{"formula": "I6SbY", "sg": "R3", "case": "nanosheet, 2-layer stack", "xc": "LDA", "calculated bandgap energy [eV]": 2.6}
{"formula": "1T-HfS2", "case": "nanosheet, 2-layer stack", "xc": "LDA", "calculated bandgap energy [eV]": 1.0, "experimental value": "bulk HfS2 (P-3m1): band gap 1.96 eV"}